DFT results

| Crystal | Symmetry | System | Method | Remark | Result |
|---|---|---|---|---|---|
| trimethyl(pyrrolidino)silane adsorbed on W(110), with half a layer of O in threefold hollows (2×1) | - | associative (non-dissociative) adsorption at 0.88 nm⁻² | r2SCAN+rVV10 | not checked against measurements | E_ad (negative values indicate attraction to the surface) -1.05 eV |
| MoF2Cl2⁺ → MoF2Cl⁺ + Cl (gas phase) | - | - | ωB97M-V//ωB97X-D3(BJ) | not checked against measurements | E_diss at 0 K 3.36 eV |
| the gas-phase dissociative electron attachment e⁻ + SiS → Si + S⁻ | - | - | r2SCAN-D4//ωB97X-D3(BJ) | not checked against measurements | 0 K thermochemical threshold energy 4.11 eV |
| near-interface oxygen vacancy in a-ZrO2/a-SiO2 | - | 1.2 Å into the amorphous ZrO2 from interface 1, total charge +2, reaction: H in the O vacancy + H on a nearby anion → the vacancy + H2 | HSE | one path at one site in one model; an end point may not be fully relaxed; more than one step, with one saddle converged; not checked against measurements | E_a (forward) 0.58 eV; reverse reaction barrier 1.16 eV |
| diamond-cubic Ge | Fd-3m | Si on Ge's site next to Sn on Ge's site, at the measured lattice, charge 0, C3v symmetry, local vibrational mode: the 2nd highest of 2, mainly a stretch of Sn-Si | RPBE | - | harmonic frequency calculated in the 64-atom host supercell with one k-point 362 cm-1 |
| V_O in a-InGaZnO4 (cooling rate 270 K/ps) | - | 168-atom supercell, sample 5 | HISS + transition-state theory with r2SCAN prefactors | a learned potential made the glass; not checked against measurements; the highest saddle's energy is only estimated; corrected for the glass's own relaxation; a lower path may be missing | log₁₀(D / cm² s⁻¹) at 100 °C for E_F = E_CBM, including trapping at q = 0 -30.6; log₁₀(D / cm² s⁻¹) at 200 °C for E_F = E_CBM, including trapping at q = 0 -24.3; log₁₀(D / cm² s⁻¹) at 300 °C for E_F = E_CBM, including trapping at q = 0 -20.3; log₁₀(D / cm² s⁻¹) at 400 °C for E_F = E_CBM, including trapping at q = 0 -17.5 |
| gaseous NbOBr | - | name: bromooxoniobium | ωB97M-V without VV10//ωB97X-D3(BJ) | not checked against measurements | orientationally averaged static electronic polarizability 11.6 Å3 |
| (10-14) NiCl2 surface | - | reaction Ni* + 2 Cl* + CH3COOH(g) → Ni vacancy + NiCl(CH3COO)(g) + HCl(g) at a top Ni atom (originally bonded to 5 Cl), surface area of 1.44 nm² per cell | RPBE//r2SCAN+rVV10 | r2SCAN+rVV10 missed its lab check on which materials etch | overall reaction energy per removed atom 1.78 eV |